Simulation summary

| compound | space group | system | method | remark | result |
|---|---|---|---|---|---|
| gas-phase electron–SbH2Cl collision process yielding the SbHCl⁺ fragment ion, a neutral H atom and 2 free electrons | - | - | PBE0-D3(BJ)//ωB97X-D3(BJ) | not checked against measurements | thermochemical threshold energy at 0 K 11.11 eV |
| ytterbium-doped wurtzite AlN (33.3% of cation sites) | - | fully relaxed, single Al32Yb16N48 SQS | r²SCAN | the same calculation in HSE06 missed its lab check; 4f levels left out | computed band gap (counting any defect levels) 3.49 eV |
| amorphous SiO2 with 4.1 OH/nm² | - | reaction O-H* + Hf(NEtMe)4 → O-Hf(NEtMe)3* + HNEtMe (Hf(NEtMe)4 = tetrakis(ethylmethylamido)hafnium) at a full inhibitor layer of (dimethylamino)trimethylsilane (bound by SiMe3(NMe2) + H* → SiC3H9* + C2H7N; 2.8 per nm²), less one molecule per cell,, 1.45 nm² supercell | rev-vdW-DF2//r²SCAN+rVV10 | not checked against measurements; from a constrained structure, not a true saddle; one patch of a glass that a learned potential made; the slab has a lower form | transition-state energy (relative to the separated reactants) -0.30 eV; activation barrier (from the adsorbed state) 0.45 eV |
| H2PO4⁻-mediated Ge–O bond scission in the GeO2 model cluster Ge(OH)3-OGe(OH)3 in water | - | plus 3 explicit H2O, etchant conc. 1 M, proceeding associatively | r²SCAN-D4/SMD//B3LYP-D4 | this method missed its lab check; the change with temperature is unreliable | log10 of the Eyring rate per bond in s⁻¹ (80 °C, 1 mol/L of etchant) 7.8; log10 of the Eyring rate per bond in s⁻¹ (160 °C, 1 mol/L of etchant) 8.2 |
| aqueous-phase ligand exchange between [PtCl4(H2O)2] and Cl⁻ yielding [PtCl5(H2O)]⁻ + H2O | - | - | ωB97M-V/C-PCM//B3LYP-D4 with no outer waters | the same calculation in ωB97M-V/SMD missed its lab check | log10 of the binding constant at 25 °C 11.7 |
| amorphous InGaZnO4 | - | In atom (bonded to 5 O; 3.27 Å from the defect) at interstitial H (charge -1; as H on metal; nearest metals Ga at 1.6 Å, Ga at 2.1 Å, Zn at 3.3 Å, In at 3.3 Å and Ga at 3.3 Å) | r²SCAN | such values missed their lab check, which had only other elements; a learned potential made the glass; usually not the lowest form at this charge | quadrupole coupling C_Q of ¹¹⁵In 283 MHz; field-gradient asymmetry η 0.89 |
| 4H-SiC(0001), with one H on each top Si atom, after replacing 1.0 H per nm² by F | - | reaction H(surface) + HF(g) → F(surface) + H2(g), 0.98 nm² surface cell | HSE06//r²SCAN+rVV10 | r2SCAN+rVV10 missed its lab check on metals; on the hexagonally stacked one of this polytype's two terraces | mean reaction energy (from zero up to this coverage) -1.17 eV |
| fully strained AlAs on (001) GaAs | - | Al atom (bonded to 4 As at 2.46 Å; 6.4 Å into the AlAs from the interface) in a stack | HSE06 ΔSCF | atoms' shifts narrowly missed their lab check; one small model of the interface; the frozen core made Al's shifts 12% off in test molecules | core-level Al 2p binding-energy shift (relative to the mean line inside the AlAs) 0.00 eV |
| Ta((CH3)3CNH)(NH)(ad) → Ta(NH)(ad) + (CH3)3CNH(ad) (ε-TaN(10-11) slab, N termination) | - | - | harmonic transition-state theory on r²SCAN+rVV10//rev-vdW-DF2 | the same calculation in rev-vdW-DF2 missed its lab check on barriers | log10 of the forward rate constant in s⁻¹ (200 °C) 4.2; log10 of the forward rate constant in s⁻¹ (300 °C) 5.7; log10 of the forward rate constant in s⁻¹ (400 °C) 6.8; log10 of the backward rate constant in s⁻¹ (300 °C, per site at unit coverages) 6.2 |
| clean NiSi(010) (Pnma setting, b the shortest axis) | - | tricarbonyl(trimethylenemethane)ruthenium adsorbed on a full inhibitor layer of aniline (bound by aniline → C6H6N* + H*; 2.7 per nm²), 1.13 nm² slab cell, gas phase at 10 Pa | transition-state theory on r²SCAN+rVV10 | not checked against measurements; the slab has a lower form; with estimated vibrations | log10 of the equilibrium fractional coverage by the intact molecule, ignoring reactions (250 °C) -6.8 |
| dissociative electron capture by gaseous V(OH)2 to form the V(OH)⁻ anion and neutral OH | - | - | PBE0-D3(BJ)//ωB97X-D3(BJ) | not checked against measurements | thermochemical threshold energy at 0 K 4.43 eV |
| ordered Hf0.5Zr0.5O2 | Cmmm | Fe_Hf | HSE06 | less sure for a partly filled d or f shell; a charge may not be stable; the host's gap may be too narrow; this method missed its lab check | transition level above valence band (+1/0) 0.51 eV; transition level below conduction band (+1/0) 4.80 eV; transition level above valence band (0/-1) 0.72 eV; transition level below conduction band (0/-1) 4.60 eV |
| WC | P-6m2 | free-standing 0.71 nm thick (0001) film, 5 atomic layers thick, W-terminated top and bottom, current in the [1-100] direction at 300 K | PBEsol + non-self-consistent spin-orbit coupling on rescaled r²SCAN geometries | not checked against measurements | ballistic conductance per width 6.14 G₀/nm; ballistic conductance per cross-sectional area 0.673 ×10¹⁵ S/m²; ratio to the bulk's ballistic conductance per area 2.26; ratio to the bulk's conductivity (at the same constant relaxation time) 2.12 |
| AlN | F-43m | antiphase boundary on (110), after a lateral shift from the ideal structure | LDA on r²SCAN geometries | not checked against measurements | fault energy 5990 mJ/m² |
| amorphous oxide with a metal composition of In:Ga:Zn = 5:1:6 | - | Ga atom (bonded to 4 O; 3.89 Å from the defect) at an O vacancy holding one H (charge +1; as H on metal; the missing O was bonded to 2 In and 2 Zn; nearest metals Zn at 2.0 Å, In at 2.2 Å, Zn at 2.2 Å, In at 2.3 Å and Ga at 3.7 Å) | HSE06 on r²SCAN geometries | such values missed their lab check; a learned potential made the glass | quadrupole coupling C_Q of ⁷¹Ga 19.5 MHz |
| MoOCl4(ads) on O-precovered Mo(110) with an O areal density of 5.3 × 10^14 cm⁻² | - | surface cell area 1.12 nm² | rev-vdW-DF2 | the layer rearranges into a higher form than its reference, and a lower one may exist; an adsorbed state may be short-lived; it may split as it lands | net Bader charge on the adsorbate -2.07 e; work function change on adsorption 0.81 eV; highest harmonic wavenumber of the adsorbate 428 cm-1 |
| amorphous In2O3 (a-In2O3) | - | O atom (bonded to 3 In; 3.56 Å from the defect) at an O vacancy (charge +2; the missing O was bonded to 3 In; nearest metals In at 2.2 Å, In at 2.6 Å, In at 2.7 Å, In at 3.4 Å and In at 3.7 Å) | r²SCAN | such values missed their lab check; a learned potential made the glass; includes a lasting rearrangement of the glass | quadrupole coupling C_Q of ¹⁷O 4.85 MHz; field-gradient asymmetry η 0.68 |
| BaAu5 | P6/mmm | after r2SCAN structural relaxation | PBEsol | - | mean Fermi velocity 7.72 ×10⁵ m/s |
| transition state of the gas-phase oxidative addition Ru(acac)2(CO) + NH3 → RuH(acac)2(NH2)(CO) | - | singlet path; acac: acetylacetonate | ωB97X-D3(BJ) | - | N-H distance (breaking bond) 1.50 Å; N-H Mayer bond order (breaking bond) 0.38; Ru-N distance (forming bond) 1.94 Å; Ru-N Mayer bond order (forming bond) 0.86; Ru-H distance (forming bond) 1.61 Å; Ru-H Mayer bond order (forming bond) 0.58 |
| perovskite SmAlO3 | - | stress-free, space group Pnma, pseudocubic axes a ≤ b ≤ c, single domain at 0 K and fixed strain | LDA | - | lowest principal static permittivity 17.4; middle principal static permittivity 17.9; highest principal static permittivity 20.1 |
| fluorinated anatase TiO2(001), with 4.7 terminal F per nm² | - | etch step HCl(g) → Cl (on 1 Ti) + H (on 1 O) (HCl splitting its H-Cl bond, starting over Ti and O), 1.28 nm² surface cell | transition-state theory on HSE06-D3(BJ)//r²SCAN+rVV10 | not checked against measurements | log10 of the rate of crossing the barrier in s⁻¹ (from the gas at 1 Torr, per free site, 25 °C) 3.0; log10 of the rate of crossing the barrier in s⁻¹ (from the gas at 1 Torr, per free site, 250 °C) 3.0; log10 of the rate of crossing the barrier in s⁻¹ (from the gas at 1 Torr, per free site, 600 °C) 3.2; log10 of the rate constant of crossing the barrier in s⁻¹ (from the adsorbed state, 25 °C) 10.4 |
| fragmentation of surface-bound Mo(NH3)F4 into surface-bound MoF4 and NH3 on the (001) face of beta-Mo2N terminated by molybdenum and nitrogen | - | - | harmonic transition-state theory on rev-vdW-DF2 | this method missed its lab check on barriers; the program warned about an electronic state; the barrier may be too low, as DFT didn't follow the whole path | log10 of the backward rate constant in s⁻¹ (300 °C, per site at unit coverages) 3.1 |
| substitutional Cl on the O site in amorphous Ga-Zn-O (Ga:Zn = 1:1) | - | O position with first-shell Ga at 1.92, 1.96 Å and Zn at 2.00, 2.21 Å in the undefected host, EF at the CB minimum, (1/2)Cl2 and (1/2)O2 as energy references | HSE06 (relaxed in HSE06) | a learned potential made the glass; not checked against measurements; one site in one model | formation energy (charge +1) 1.95 eV |
| TS2 (Al–O bond cleavage, Al2O3 model cluster Al(OH)F(H2O)-OAl(OH)2(H2O), aqueous F⁻ etchant) | - | 3 further explicit waters, etchant at 1 mol/L, a path on which the metal first binds the new group; at this point: Al-O breaks | ωB97M-V/SMD//B3LYP-D4 | - | Al-O Wiberg bond order (bond to the leaving group) 0.12; intrinsic atomic orbital charge on the central Al 1.56 e; intrinsic atomic orbital charge on the leaving O -0.93 e |
| gaseous Mo(NtBu)H⁺ | - | triplet, cation of: (tert-butylimido)hydridomolybdenum | r²SCAN-D4//ωB97X-D3(BJ) | the singlet is spin-contaminated, so the true gap is probably about twice this | electronic energy of the singlet relative to the triplet 0.28 eV |
| gas-phase reaction Rh(iPr-amd)(chd) + H2 → RhH(chd) + HiPr-amd | - | chd: 1,3-cyclohexadiene, iPr-amd: N,N'-diisopropylacetamidinato | PBE0-D3(BJ) | not checked against measurements; the saddle lies below the separated products; oxidative addition wasn't searched | activation enthalpy at 298 K (one step, from separated reactants) 42.4 kJ/mol; activation entropy at 298 K and 1 bar (one step, from separated reactants) -134 J/(mol K) |
| gas-phase dissociative ionization e⁻ + SbH2Ph → SbH2 + Ph⁺ + 2 e⁻ | - | - | PBE0-D3(BJ)//ωB97X-D3(BJ) | not checked against measurements | thermochemical threshold energy at 0 K 10.99 eV |
| zinc-blende InAs | F-43m | Sr on In's site | r²SCAN+rVV10 | - | unpaired electrons (charge 0) 1; unpaired electrons (charge -1) 0.0; local moment on the Sr atom (charge 0, in its PAW sphere) 0.04 μB |
| vacancy-compensated Hf-doped rocksalt AlN (Hf on 12.5% and vacancies on 4.17% of all cation sites) | - | fully relaxed, single Al40Hf6N48 SQS | r²SCAN | not checked against measurements | lattice constant a 4.132 Å |
| amorphous Al2O3 surface with 7.2 F atoms per nm² | - | MoF6 adsorbed, 1.11 nm² supercell | r²SCAN+rVV10 | not checked against measurements; a lower, reacted state exists; includes a rearrangement of the surface; one patch of a glass that a learned potential made; the slab has a lower form | molecular adsorption energy (negative if bound) -2.21 eV |
| O vacancy near the amorphous HfO2/amorphous SiO2 interface | - | layer: amorphous HfO2, distance from interface 1: 0.3 Å, bonded atoms: 1 Hf + 1 Si, Fermi level: VBM of a-HfO2, reference: O2 molecules | HSE06 | one site in one model; a lower structure may be missing; not checked against measurements | formation energy (charge +2) -0.92 eV |
| adsorbed NH on tetragonal MoSi2(112) (Si termination, 9.7 N/nm² preadsorbed) | - | surface cell area 1.24 nm² | r²SCAN+rVV10//rev-vdW-DF2 | the same calculation in rev-vdW-DF2 missed its lab check on clean surfaces; the surface itself rearranges; the layer has a lower arrangement that the search missed; may include a further rebuilding of the surface | formation energy (against NH3(g) and H2(g)) -1.31 eV; change in adsorption energy from the clean surface (positive if weaker) -0.71 eV |